Calculated properties

## Ca<sub>3</sub>GeP in No. 221
PBE results
intraband plasma frequency ω<sub>p</sub> (isotropic average): 2.289 eV
ρ × λ (directional average): 21.30 10⁻¹⁶ Ω m²
ν<sub>VRH</sub>: 0.245
longitudinal sound velocity v<sub>l</sub> (polycrystalline): 5.221 km s⁻¹
aggregate shear-wave velocity V<sub>S</sub>: 3.034 km s⁻¹
θ<sub>D</sub>^el: 318.0 K

## rock-salt LaSb in Fm-3m
PBEsol results
remark: doubtful
intraband plasma frequency ω<sub>p</sub> (isotropic average): 1.726 eV
ρ × λ (directional average): 88.03 10⁻¹⁶ Ω m²